Simulation summary

- bixbyite In2O3, complex of a silicon-for-indium substitution and a molybdenum-for-indium substitution (Si_In–Mo_In), charge +2, spin 1, on the In site with 6 O at a mean 2.19 Å and the In site with 6 O at a mean 2.19 Å, about C1 symmetry, nucleus: In with 6 O at 2.15 to 2.37 Å, 3.3 Å from the atom with the most spin: HSE06 (remark: the isotropic part lacks core polarization) smallest-magnitude principal component of the indium-115 hyperfine interaction 154 MHz, indium-115 hyperfine tensor eigenvalue with the second-largest absolute value 154 MHz, principal ¹¹⁵In hyperfine coupling constant of largest magnitude 159 MHz